OH-terminated α-cristobalite SiO2(101), 4.9 single SiOH/nm², reaction O-TaCl4* + Si2H6 → O-TaHCl3* + SiH2(SiH3)Cl (ligand swap with a co-reactant; following O-H* + TaCl5 → O-TaCl4* + HCl; the grafted Ta is bonded to one O and one OH of the surface), 1.63 nm² simulation cell
functional: RPBE//r²SCAN+rVV10
remark: not checked against measurements
ΔE‡ (from the adsorbed state): 0.82 eV
relative energy of the transition state (zero = separated reactants): 1.01 eV
reverse activation energy from the adsorbed products: 0.65 eV
overall barrier height, largest energy difference between any state and a later, higher one, counting desorption: 1.01 eV

amorphous Al2O3 with 7.2×10¹⁴ OH/cm², reaction C5H7O2* + H* → Hacac at a full inhibitor layer of acetylacetone (enol) (bound by Hacac + OH* → C5H7O2* + H2O; 3.6 per nm²), 1.11 nm² periodic slab model
functional: HSE06-D3(BJ)//r²SCAN+rVV10
remark: r2SCAN+rVV10 missed its lab check on layers' densities and losses; one patch of a glass that a learned potential made; the slab has a lower form
activation energy: 1.09 eV
energy change of reaction, with the products still adsorbed: 0.44 eV
ΔE_rxn to the separated products: 0.94 eV
desorption energy E_des of the gas-phase product: 0.50 eV

dimerized Si(100)-(2×1) surface saturated with one H atom per dimer atom, reaction SiH2I2 → SiH2I* + I* (opening one of the surface's Si-Si bonds), 1.18 nm² periodic slab model
functional: r²SCAN+rVV10
remark: this method missed its lab check on barriers
barrier height measured from the adsorbed state: 1.89 eV
ΔE_TS (vs. separated reactants): 1.53 eV

Si(001) surface with a 2×1 surface unit cell and H termination, reaction Ge (second layer) + Si (top layer) → Ge (top layer) + Si (second layer) (direct exchange between the top two layers; the two bonded atoms swap places directly, with no adatom or vacancy to help), 2.36 nm² simulation cell
functional: rev-vdW-DF2//r²SCAN+rVV10
remark: not checked against measurements; a bare dimer is flat rather than buckled in some state; a higher saddle may lie on the way
activation barrier: 3.42 eV
reverse reaction barrier: 3.32 eV

amorphous HfO2 with 6.7×10¹⁴ OH/cm², reaction C2H5O* + H* → EtOH at a full inhibitor layer of ethanol (bound by EtOH + OH* → C2H5O* + H2O; 5.9 per nm²), 1.19 nm² periodic slab model
functional: rev-vdW-DF2//r²SCAN+rVV10
remark: r2SCAN+rVV10 missed its lab check on layers' densities and losses; one patch of a glass that a learned potential made
activation energy: 0.48 eV
energy change of reaction, with the products still adsorbed: 0.15 eV
ΔE_rxn to the separated products: 0.88 eV
desorption energy E_des of the gas-phase product: 0.73 eV

β-Si3N4(0001) terminated with 6.0 NH2/nm² and 6.0 NH/nm², etch step (*N)2Si(OH)2 + HCOOH(g) → (*N)Si(OCHO)(OH)2 + *NH (HCOOH breaking the Si-N back bond; once the site has reacted with 1 H2O; the site also has a dative bond to *NH2), in-plane supercell area: 1.50 nm2
functional: rev-vdW-DF2//r²SCAN+rVV10
remark: r2SCAN+rVV10 missed its lab check on barriers
barrier height measured from the adsorbed state: 2.89 eV
apparent activation barrier relative to the separated reactants: 2.19 eV
E_a,rev: 3.07 eV

clean Ru(0001) surface, reaction C6H13S* → C6H12 + SH* at a full inhibitor layer of hexanethiol (bound by HexSH → C6H13S* + ½ H2; 5.7 per nm²), 1.57 nm² periodic slab model
functional: rev-vdW-DF2//r²SCAN+rVV10
remark: r2SCAN+rVV10 missed its lab check on layers' densities and losses; a lower path may exist
activation energy: 1.64 eV

m-ZrO2(-111) hydroxylated with 4.5 bridging OH nm⁻², reaction O-H* + Ru(dmbd)(CO)3 → O-Ru(CO)3(dmbd·H)* (Ru(dmbd)(CO)3 = tricarbonyl(2,3-dimethylbutadiene)ruthenium), 1.33 nm² periodic slab model
functional: ωB97M-V//r²SCAN+rVV10
remark: r2SCAN+rVV10 missed its lab check on barriers; a higher saddle may lie on the way; a lower path may exist
barrier height measured from the adsorbed state: 1.77 eV
ΔE_TS (vs. separated reactants): 0.74 eV

OH-covered Cu2O(100) (5.6 bridging OH per nm²), a model for native Cu oxide, reaction OH* + aniline → NHPh* + H2O, 1.43 nm² periodic slab model
functional: rev-vdW-DF2//r²SCAN+rVV10
remark: r2SCAN+rVV10 missed its lab check on barriers
barrier height measured from the adsorbed state: 0.66 eV
ΔE_TS (vs. separated reactants): -0.10 eV

amorphous TiO2 with 4.1×10¹⁴ OH/cm², reaction O-H* + Mo(NMe2)4 → O-Mo(NMe2)3* + HNMe2 (Mo(NMe2)4 = tetrakis(dimethylamido)molybdenum), 1.46 nm² periodic slab model
functional: rev-vdW-DF2//r²SCAN+rVV10
remark: r2SCAN+rVV10 missed its lab check on barriers; a lower path may exist; an electron probably moves on adsorption; one patch of a glass that a learned potential made
barrier height measured from the adsorbed state: 0.42 eV

AlN(0001) with 3/4 ML NH2 and 1/4 ML NH3 on the top-layer Al atoms, reaction N-H* + MoF6 → N-MoF5* + HF, 1.00 nm² periodic slab model
functional: r²SCAN+rVV10
remark: this method missed its lab check on barriers; a lower path may exist; a proton moves first, over the path's highest saddle; includes a surface proton's move; other bonds change too; the polar slab has an unscreened field
barrier height measured from the adsorbed state: 0.50 eV

clean C54-TiSi2(001) surface, reaction aniline → NHPh* + H* (by N-H scission, with further changes of bonds), 1.57 nm² periodic slab model
functional: optB88-vdW//r²SCAN+rVV10
remark: r2SCAN+rVV10 missed its lab check on barriers; includes a rearrangement of the surface; other bonds change too; the slab has a lower form
barrier height measured from the adsorbed state: 1.01 eV

clean Cu(111) surface, reaction HfCp(OMe)3 → Hf(OMe)3* + C5H5* (HfCp(OMe)3 = (cyclopentadienyl)trimethoxohafnium), 0.88 nm² periodic slab model
functional: RPBE//r²SCAN+rVV10
remark: r2SCAN+rVV10 missed its lab check on barriers; crowded by its periodic images
barrier height measured from the adsorbed state: 1.12 eV
ΔE_TS (vs. separated reactants): 2.40 eV

GaN(0001), with three Cl for every four top Ga atoms, etch step *GaCl2 + *N + HF(g) + H2O(g) → *GaCl2-F + *N-H + H2O(g) (HF splitting its H-F bond over GaCl2 and N, with H2O as the proton's relay), 1.05 nm² cell
functional: HSE06-D3(BJ)//r²SCAN+rVV10
remark: not checked against measurements; a higher saddle may lie on the way; other bonds change too; the polar slab has an unscreened field; the saddle covers only a later part of the step
barrier height measured from the adsorbed state: 2.39 eV
apparent activation barrier relative to the separated reactants: 0.88 eV